Calculated properties

an isolated Bi adatom at a close-packed step edge of Au(100) was studied in r²SCAN+rVV10 (remark: this method missed its lab check on barriers), where its hopping barrier on the upper terrace equals 0.826 eV, its hopping barrier along the step's foot equals 0.395 eV, its barrier for descending the step by a hop, from its upper edge equals 1.103 eV, its Ehrlich-Schwoebel barrier by a hop (descent saddle less terrace saddle) equals 0.216 eV, its barrier for descending the step by exchange, from its upper edge equals 0.833 eV and its Ehrlich-Schwoebel barrier by exchange (descent saddle less terrace saddle) equals -0.054 eV.